Crystal; Symmetry; Method; Average volume per atom [Å3/atom]
SnV2I6; P-31m; r²SCAN+rVV10; 35